First-principles data

## 1T-hafnium disulfide (space group P3̄m1), Zr_Hf defect
DD-RSH-CAM results
distance from the Zr atom to its nearest neighbour, S (charge 0): 2.54 Å
displacement of the Zr atom from the lattice site (charge 0): 0.00 Å